First-principles data

PEt3 adsorbed on bare Cu(111), molecularly adsorbed at 0.67 per nm² by r2SCAN+rVV10 → shortest bond from adsorbate P to surface Cu 2.26 Å, largest change in P-C bond length on adsorption -0.017 Å
PH3 adsorbed on the clean Cu2O(111) surface, molecularly adsorbed at 0.81 per nm² by r2SCAN+rVV10 (remark: distant slab atoms move, so it may depend on the cell's size; the surface is metastable, as it has a lower form) → shortest bond from adsorbate P to surface Cu 2.13 Å, largest change in P-H bond length on adsorption -0.010 Å